Simulation summary

LaAuZn2Si (Imm2) (+1.2% uniaxial strain along [100]) was studied in PET-MAD-S 1.6 (machine-learned potential), where its total energy per atom referenced to zero strain equals 0.751 meV/atom and its uniaxial stress σ (positive in tension) equals 1.055 GPa.
Within PBEsol, Sr3Ca5Ni2S12 (R32, No. 155) (-2.4% equibiaxial strain in (11-20)) is found to have a total energy per atom referenced to zero strain of 7.862 meV/atom and a mean in-plane stress (negative in compression) of -2.437 GPa.
WMoGeSi3 (P4mm) (+2.25% biaxial strain in the (001) plane, other dimensions held) was studied in PET-MAD-S 1.6 (machine-learned potential), where its total energy per atom referenced to zero strain equals 18.84 meV/atom and its mean in-plane stress (negative in compression) equals 9.431 GPa.
ZnSnP14 (Pnma, No. 62) (uniaxial strain ∥ [010]: +3%) was studied in PBEsol, where its total energy per atom referenced to zero strain equals 7.725 meV/atom and its uniaxial stress σ (positive in tension) equals 4.303 GPa.
Within PBEsol, Cr3Co (Pm-3n) (-1.6% uniaxial strain along [001]) is found to have a total energy per atom referenced to zero strain of 3.948 meV/atom and a uniaxial stress σ (positive in tension) of -7.286 GPa.
YSc2Al2N5 (C2/m, No. 12) (+1% equibiaxial strain in (001)) was studied in PET-OMat-S (machine-learned potential), where its total energy per atom referenced to zero strain equals 2.939 meV/atom and its mean in-plane stress (negative in compression) equals 4.207 GPa.
In2B2PAs3 (Cm, No. 8) (-1.5% equibiaxial strain in (010)) was studied in r2SCAN, where its total energy per atom referenced to zero strain equals 5.481 meV/atom and its mean in-plane stress (negative in compression) equals -2.921 GPa.
Within PET-MAD-S 1.6 (machine-learned potential), Sn2Pb3Si3 (Amm2, No. 38) (+0.75% equibiaxial strain in (001)) is found to have a total energy per atom referenced to zero strain of 0.748 meV/atom and a mean in-plane stress (negative in compression) of 0.508 GPa.
Within r2SCAN, FeIr8 (I4/mmm, No. 139) (+3% biaxial (001) strain at constant perpendicular cell length) (remark: doubtful) is found to have a total energy per atom referenced to zero strain of 56.32 meV/atom.
Within r2SCAN, AuInGeSe2S2 (C2, No. 5) (uniaxial strain ∥ [100]: +0.8%) is found to have a total energy per atom referenced to zero strain of 0.363 meV/atom and a uniaxial stress σ (positive in tension) of 0.650 GPa.
Ga2InPAs2 (P3m1, No. 156) (-3% equibiaxial strain in (0001)) was studied in r2SCAN, where its total energy per atom referenced to zero strain equals 22.60 meV/atom and its mean in-plane stress (negative in compression) equals -5.249 GPa.
Within r2SCAN, HgCdSeTe (P3m1, No. 156) (uniaxial strain ∥ [1-100]: +1.2%) is found to have a total energy per atom referenced to zero strain of 0.414 meV/atom and a uniaxial stress σ (positive in tension) of 0.418 GPa.
Within CHGNet 0.3.0 (machine-learned potential), Mo4MnGaSe8 (F-43m, No. 216) (-3% biaxial (111) strain at constant perpendicular cell length) is found to have a total energy per atom referenced to zero strain of 35.08 meV/atom and a mean in-plane stress (negative in compression) of -9.290 GPa.
Within Vashishta (force field), beta-tridymite SiO2 (+1.2% [1-100]/[0001] shear strain) is found to have a total energy per atom referenced to zero strain of 0.154 meV/atom and a σ_shear of 0.250 GPa.
Within r2SCAN, SrCaCu2As2 (P-3m1, No. 164) (uniaxial strain ∥ [0001]: -0.75%) is found to have a total energy per atom referenced to zero strain of 0.314 meV/atom and a uniaxial stress σ (positive in tension) of -0.608 GPa.
Within MACE-MPA-0 (machine-learned potential), Pd6AuCu (P4/mmm, No. 123) (uniaxial strain ∥ [001]: +2.4%) is found to have a total energy per atom referenced to zero strain of 2.104 meV/atom and a uniaxial stress σ (positive in tension) of 1.907 GPa.
Within PBEsol, Rb2Al2BiAsH2 (Pm, No. 6) (uniaxial strain ∥ [010]: -0.8%) is found to have a total energy per atom referenced to zero strain of 0.291 meV/atom and a uniaxial stress σ (positive in tension) of -0.430 GPa.
WInO4 (Cmmm, No. 65) (uniaxial strain ∥ [010]: -1%) was studied in r2SCAN, where its total energy per atom referenced to zero strain equals 1.161 meV/atom and its uniaxial stress σ (positive in tension) equals -2.793 GPa.
B2 MnPd (-2.4% equibiaxial strain in (001)) was studied in OFR2 (remark: not the ground state; doubtful), where its total energy per atom referenced to zero strain equals -7.462 meV/atom.
Bi3SbSeTe5 (Pm, No. 6) (+0.5% equibiaxial strain in (001)) was studied in MACE-MPA-0+D3(BJ) (machine-learned potential), where its total energy per atom referenced to zero strain equals 0.272 meV/atom and its mean in-plane stress (negative in compression) equals 0.267 GPa.
Within PBEsol, Ta2Mn3Al (Cmmm, No. 65) (+2.4% biaxial (001) strain at constant perpendicular cell length) (remark: doubtful) is found to have a total energy per atom referenced to zero strain of 23.42 meV/atom.
Hg2Ge2PAs3 (C2, No. 5) (+1% equibiaxial strain in (001)) was studied in r2SCAN, where its total energy per atom referenced to zero strain equals 1.789 meV/atom and its mean in-plane stress (negative in compression) equals 1.227 GPa.
HfFe5 (F-43m, No. 216) (-2% equibiaxial strain in (001)) was studied in PBEsol, where its total energy per atom referenced to zero strain equals 9.488 meV/atom and its mean in-plane stress (negative in compression) equals -6.339 GPa.
Within MACE-MPA-0 (machine-learned potential), La3Ni4Ga2 (C2/m) (-0.8% biaxial strain in the (100) plane) is found to have a total energy per atom referenced to zero strain of 0.729 meV/atom and a mean in-plane stress (negative in compression) of -0.724 GPa.